Fe3Co7 in Amm2, #38, ε_biax = -2% in the (001) plane by SevenNet-0 (machine-learned potential) => energy relative to the unstrained cell 4.985 meV/atom, mean in-plane stress, positive in tension -3.775 GPa
GaAlN2 in P3m1, +0.5% biaxial strain in the (10-10) plane by PET-MAD-S 1.6 (machine-learned potential) => energy relative to the unstrained cell 0.704 meV/atom, mean in-plane stress, positive in tension 2.010 GPa
CoPt2Ni2Si4 in P3m1, +1% uniaxial strain along [0001], other dimensions held by SevenNet-0 (machine-learned potential) => energy relative to the unstrained cell 0.982 meV/atom, uniaxial stress, positive in tension 2.201 GPa
TiZrS4 in P-3m1, -2.4% biaxial strain in the (0001) plane by CHGNet 0.3.0+D3(BJ) (machine-learned potential) => energy relative to the unstrained cell 7.320 meV/atom, mean in-plane stress, positive in tension -2.804 GPa
TiSi2O6 in C222, #21, ε_biax = -0.75% in the (001) plane by rigid-ion Morse (force field) => energy relative to the unstrained cell 0.648 meV/atom, mean in-plane stress, positive in tension -0.894 GPa
CuGaW2O8 in P2, #3, ε_biax = -1.5% in the (100) plane by PBEsol => energy relative to the unstrained cell 4.487 meV/atom, mean in-plane stress, positive in tension -4.239 GPa
ordered Ge1.5Si1.5N4 in P-6, #174, ε_biax = -1.5% in the (0001) plane by PET-MAD-S 1.6+D3(BJ) (machine-learned potential) => energy relative to the unstrained cell 7.745 meV/atom, mean in-plane stress, positive in tension -7.403 GPa
HfZr2S6 in P-3m1, #164, (0001) in-plane biaxial strain of -4.5%, no out-of-plane cell relaxation by rev-vdW-DF2 => energy relative to the unstrained cell 80.32 meV/atom, mean in-plane stress, positive in tension -16.68 GPa
anatase-type ZrO2, (110) in-plane biaxial strain of -3%, no out-of-plane cell relaxation by LDA => energy relative to the unstrained cell 33.20 meV/atom, mean in-plane stress, positive in tension -13.52 GPa
Ca2H2ClBr in P4mm, -2% biaxial strain in the (001) plane by optB88-vdW => energy relative to the unstrained cell 2.979 meV/atom, mean in-plane stress, positive in tension -1.332 GPa
ordered Hg0.25Zn0.75S in P-4m2, #115, ε_biax = +2.4% in the (001) plane by CHGNet 0.3.0 (machine-learned potential) => energy relative to the unstrained cell 3.712 meV/atom, mean in-plane stress, positive in tension 1.187 GPa
ordered Ta0.5Nb0.5As in Imm2, #44, ε_biax = +1% in the (001) plane by PET-OMat-S (machine-learned potential) => energy relative to the unstrained cell 3.368 meV/atom, mean in-plane stress, positive in tension 3.018 GPa
InGaAlP3 in P3m1, #156, uniaxially strained by -2.25% along [1-100] by PBE => energy relative to the unstrained cell 3.976 meV/atom, uniaxial stress, positive in tension -2.451 GPa
ordered In0.75Ga0.25Te0.5Se0.5 in P3m1, #156, -4.5% strain along the [1-100] axis, no transverse cell relaxation by PBE+D3(BJ) => energy relative to the unstrained cell 12.74 meV/atom, uniaxial stress, positive in tension -3.032 GPa
ordered NiGe0.625Si0.375 in Pm, #6, [100]–[010] shear strain: +1.5% by SevenNet-0 (machine-learned potential) => energy relative to the unstrained cell 0.571 meV/atom, shear stress 0.935 GPa
MgCd3S4 in R3m, +0.8% uniaxial strain along [0001] by PBEsol => energy relative to the unstrained cell 0.270 meV/atom, uniaxial stress, positive in tension 0.557 GPa